LuScV3O8 (Cm) | SevenNet-0 (machine-learned potential) | volume per atom: 11.8 Å³/atom